DFT results

Formula & Space group & Functional & Enthalpy of formation [eV atom⁻¹] \\
\hline
triclinic LaBeCl$_5$ & P$\bar{1}$ & r2SCAN+rVV10 & -2.31 \\
rhombohedral Ta$_4$CPS & R$\bar{3}$m & r2SCAN+rVV10 & -0.81 \\
monoclinic La$_2$Cu$_2$O$_5$ & C2/c & r2SCAN+rVV10 & -2.41 \\
Na2ZrGeSe4 & P2/c & r2SCAN+rVV10 & -1.21 \\